clean (0001) surface of ruthenium, surface Ru atom (bonded to H and 9 Ru, and to Ru of the adsorbate; level with the adsorbate-free surface's top heavy atom) beside reacted Ru(EtCp)2 (rearranged), surface concentration Γ = 0.99 nm⁻²; r²SCAN+rVV10 (remark: other products may be lower); bond length Ru-H 1.82 Å; shortest bond length Ru-Ru 2.58 Å; longest bond length Ru-Ru 2.74 Å; bond length Ru-Ru (to the adsorbate) 2.86 Å